First-principles data

hafnium silicate (HfSiO4) (P63mc, No. 186), (10-10) facet, 5.1 Å slab / r2SCAN / ionization energy 7.93 eV